We ran PBEsol on ordered Sr$_{0.5}$Ca$_{0.5}$PdAu$_4$ in Imm2 and found that its average distance from Ca to its 18 nearest neighbors is 3.429 angstrom.